First-principles data

formula	space group	theory	surface energy [J/m2]
Nd₂IrAg (001) surface	P2₁/m	PBEsol	1.05